Computed values

copper occupying aluminum sites at a Σ7 (321)/[-111] symmetrical tilt boundary in RuAl with the CsCl structure, 1.0 solute atoms per nm² | PBEsol + Landauer transport (remark: the same calculation in r2SCAN missed its lab check on pure metals' clean boundaries; may not be converged) | change in specific resistance relative to the clean grain boundary -0.040 fΩ m² | Sharvin-corrected specific resistance 1.03 fΩ m² | R̄ 58.4 % | ballistic Landauer conductance per unit area 0.5682 ×10¹⁵ S/m²
monoclinic ZrO2 (space group P2_1/c, #14), germanium-tantalum pair (Ge_Zr–Ta_Zr), charge +1 | DFT (r2SCAN) | mean Bader charge on 2 O atoms at 3.0 Å from the defect centre -1.29 e | net Bader charge of one zirconium atom located 3.1 Å from the centre of the defect 2.68 e | net Bader charge of one oxygen atom located 3.1 Å from the centre of the defect -1.30 e | net Bader charge of one oxygen atom located 3.2 Å from the centre of the defect -1.33 e | mean Bader charge on 2 O atoms at 3.8 Å from the defect centre -1.33 e | net Bader charge of one zirconium atom located 4.1 Å from the centre of the defect 2.67 e
low quartz (SiO2), aluminum-fluorine pair (Al_Si–F_O), in its lowest form at each charge | HSEsol (remark: not checked against measurements) | relaxation volume (charge state +1, electron reservoir at the VBM) 9.8 Å3 | relaxation volume in charge state +1 with the Fermi level at the conduction band minimum 26.5 Å3
Si3N4 on the polar faces of GaN, added O atom (bonded to 1 H at 0.96 Å and 1 Si at 1.64 Å with an angle of 122°; 1.2 Å into the amorphous Si3N4 from the interface at the N face (000-1) of GaN) at a Si dangling bond (backed by three N) with added OH (charge 0; 1.4 Å into the amorphous Si3N4 from the interface at the N face (000-1) of GaN) in a stack | HSE06 ΔSCF (remark: atoms' shifts narrowly missed their lab check; one small model of the interface) | O 1s BE referenced to the GaN VBM (calibrated to a single experimental peak) 529.85 eV
amorphous In-Ga oxide (In:Ga = 1:5), Ga atom (bonded to 6 O; 3.85 Å from the defect) at an O vacancy holding one H (charge +1; as H on metal; the missing O was bonded to 1 In and 2 Ga; nearest metals Ga at 1.7 Å, In at 2.2 Å, Ga at 2.8 Å, Ga at 3.0 Å and Ga at 3.3 Å) | LAK on r²SCAN geometries (remark: such values missed their lab check; a learned potential made the glass; includes a lasting rearrangement of the glass; the sign means little, as η is near 1) | ⁷¹Ga quadrupolar coupling constant C_Q -16.5 MHz
neutral Ge–O bond hydrolysis in Ge(OH)3–OGe(OH)3 (GeO2 cluster model) in water, 4 further explicit waters, in pure water, associative path | ωB97M-V/C-PCM//B3LYP-D4 (remark: this method missed its lab check) | Gibbs free energy of association of the separated reactants into the reactant complex at 25 °C 11.7 kJ mol⁻¹ | Gibbs free energy at 25 °C of adduct intermediate Int1 referenced to the infinitely separated reactants 24.9 kJ mol⁻¹ | Gibbs free energy change from the separated reactants to the second intermediate, an adduct, at 25 °C 59.3 kJ mol⁻¹ | Gibbs free energy change for forming the third intermediate (adduct) from the isolated reactants at 25 °C 31.9 kJ mol⁻¹ | Gibbs energy ΔG of the post-reactive complex relative to the reactants at infinite separation (25 °C) 17.6 kJ mol⁻¹
hydroxylated monoclinic (-111) HfO2 with surface densities of 2.3 × 10¹⁴ cm⁻² terminal OH, 2.3 × 10¹⁴ cm⁻² bridging OH and 2.3 × 10¹⁴ cm⁻² H2O, Zr atom (in C8H26N4Zr; bonded to 4 N, and to O of the surface) of reacted Zr(NMe2)4 (turned into C8H26N4Zr (with H2 from the slab, on O)), coverage 0.76 per nm² | r²SCAN+rVV10 (remark: other products may be lower) | shortest Zr–N bond length 2.03 angstrom | longest Zr–N bond 2.38 angstrom | Zr(adsorbate)-O(surface) bond distance 2.01 angstrom | height along the surface normal, measured from the adsorbate-free slab's topmost heavy atom 1.8 angstrom
hydroxylated bixbyite In2O3(111), with 3.4 bridging OH per nm², surface O atom (bonded to 2 H and In; donating an H bond to O; 0.5 Å above the adsorbate-free surface's top heavy atom) beside reacted acetylacetone (enol) (split into C5H7O2 (on In) and H (on O)), coverage 0.56 per nm² | PBEsol ΔSCF on r²SCAN+rVV10 geometries (remark: other products may be lower) | O 1s core ionization energy (relative to the vacuum level of the surface with no adsorbate, calibrated using one experimental peak) 537.66 eV | binding energy offset of the oxygen 1s photoemission peak from the substrate's own peak 3.60 eV